First-principles data

MnIrP [Pnma]; r2SCAN; elastic constant C44: 58.2 GPa; elastic constant C55: 73.6 GPa; elastic constant C66: 36.0 GPa
LaRh6Sn3Si [P-6m2]; r2SCAN; elastic constant C11: 247 GPa; elastic constant C12: 129 GPa; elastic constant C13: 130 GPa; elastic constant C33: 236 GPa; elastic constant C44: 94.7 GPa
Ag2HgSiSeS3 [Cm]; r2SCAN; elastic constant C11: 93.7 GPa; elastic constant C12: 36.0 GPa; elastic constant C13: 51.2 GPa; elastic constant C22: 68.9 GPa; elastic constant C23: 42.0 GPa; elastic constant C33: 69.1 GPa
CaGe3Se4 [Pm]; r2SCAN+rVV10; elastic constant C11: 59.1 GPa; elastic constant C12: 40.4 GPa; elastic constant C13: 4.9 GPa; elastic constant C22: 100 GPa; elastic constant C23: 9.8 GPa; elastic constant C33: 110 GPa
skutterudite Sn3Ir2Te3; r2SCAN+rVV10; elastic constant C11: 172 GPa; elastic constant C12: 54.5 GPa; elastic constant C13: 65.1 GPa; elastic constant C33: 165 GPa; elastic constant C44: 67.4 GPa; elastic constant C14: 13.0 GPa
Zr5Al3 [I4/mcm]; r2SCAN; elastic constant C11: 210 GPa; elastic constant C12: 59.4 GPa; elastic constant C13: 61.6 GPa; elastic constant C33: 182 GPa; elastic constant C44: 41.6 GPa; elastic constant C66: 75.5 GPa
Ca3Zn8In3 [Immm]; r2SCAN; elastic constant C44: 33.2 GPa; elastic constant C55: 28.5 GPa; elastic constant C66: 39.9 GPa
ThPd [Pnma]; r2SCAN; elastic constant C44: 29.9 GPa; elastic constant C55: 11.5 GPa; elastic constant C66: 22.9 GPa
Ca4ScAg5 [P4/mmm]; r2SCAN; elastic constant C11: 67.5 GPa; elastic constant C12: 38.7 GPa; elastic constant C13: 33.9 GPa; elastic constant C33: 70.8 GPa; elastic constant C44: 18.7 GPa; elastic constant C66: 25.0 GPa
La3Pt4As2 [C2/m]; r2SCAN; elastic constant C11: 142 GPa; elastic constant C12: 99.3 GPa; elastic constant C13: 84.0 GPa; elastic constant C22: 198 GPa; elastic constant C23: 101 GPa; elastic constant C33: 147 GPa
Sr3Ga10TiO20 [C2/m]; r2SCAN; elastic constant C46: 3.6 GPa
LaSc2O4 [Cmcm]; r2SCAN; elastic constant C11: 296 GPa; elastic constant C12: 113 GPa; elastic constant C13: 109 GPa; elastic constant C22: 261 GPa; elastic constant C23: 130 GPa; elastic constant C33: 278 GPa
BaSr4Pt [C2/c]; r2SCAN; elastic constant C11: 19.3 GPa; elastic constant C12: 3.6 GPa; elastic constant C13: 12.0 GPa; elastic constant C22: 24.7 GPa; elastic constant C23: 10.5 GPa; elastic constant C33: 24.7 GPa
Zr3Zn2Ga4 [C2/m]; r2SCAN; elastic constant C44: 92.3 GPa; elastic constant C55: 54.9 GPa; elastic constant C66: 92.4 GPa; elastic constant C15: -13.5 GPa; elastic constant C25: 12.2 GPa; elastic constant C35: -26.7 GPa
CaCoGe3 [I4mm]; r2SCAN; elastic constant C11: 145 GPa; elastic constant C12: 57.0 GPa; elastic constant C13: 67.0 GPa; elastic constant C33: 159 GPa; elastic constant C44: 36.7 GPa; elastic constant C66: 45.9 GPa
C6H5IN2O2 [P-1]; r2SCAN+rVV10; elastic constant C44: 5.2 GPa; elastic constant C55: 15.3 GPa; elastic constant C66: 7.9 GPa; elastic constant C14: 0.6 GPa; elastic constant C15: -5.6 GPa; elastic constant C16: -5.6 GPa